First-principles data

With HISS, we obtain for neutral Mo$_\text{Ti}$ in monoclinic ordered Hf$_{0.5}$Ti$_{0.5}$MoN (Pm, No. 6) (periodic cell with 24 atoms) (remark: doubtful: the average over energy may be far from the value at the Fermi level itself, and can even change the other way) an electronic DOS in a window of about ±0.4 eV centered on the Fermi energy of 0.338 states/eV per atom.
With HSE06, we obtain for neutral La$_\text{Ba}$ in tetragonal barium lanthanum oxide BaLaO (P4/nmm, No. 129) (periodic cell with 24 atoms) an electronic DOS in a window of about ±0.4 eV centered on the Fermi energy of 0.904 states/eV per atom.